Within r2SCAN, the recoil ejection of W from the surface of clean W(110) surface after addition of 1.2 O/nm² (kick along the outward normal to the W atom, which has 10 W-W and 1 W-O bonds to the surface and lies 1.16 Å below the highest atom, 0.85 nm² cell at 0 K) is found to have a mean d_W-W to the surface prior to the kick of 2.91 Å, a W–O bond length to the surface before the recoil of 2.06 Å, a Bader effective charge of the struck tungsten atom before momentum transfer of 0.28 e, an average Bader charge on the bonded O neighbours prior to recoil of -1.07 e and an average Bader charge on the bonded W neighbours prior to recoil of 0.05 e.